## zinc-blende GaP, phosphorus-site nitrogen neighboring a phosphorus vacancy (N(P)–V(P)), charge 0, spin 1/2, about C1 symmetry, nucleus: P with 4 Ga at 2.34 to 2.44 Å, 2.44 Å from the atom with the most spin
r2SCAN on HSE06 geometries results
remark: this charge is never the stable one; the isotropic part lacks core polarization
³¹P Fermi contact hyperfine constant: 166 MHz
dipolar ³¹P hyperfine coupling T (A∥ = A_iso + 2T): 19.7 MHz